hydroxylated α-Al2O3(0001) with 15.3 bridging OH/nm², reaction O-H* + Ta(NtBu)(NEt2)3 → O-Ta(NtBu)(NEt2)2* + HNEt2 (first ligand exchange), 1.37 nm² cell / r2SCAN+rVV10 / zero-point energy correction to the activation energy from the adsorbed state -0.04 eV / zero-point energy correction to the transition-state energy relative to the separated reactants -0.04 eV / change in the pre-reaction adsorption energy on including ZPE 0.00 eV / zero-point energy correction to the reaction energy from the separated reactants to the separated products -0.02 eV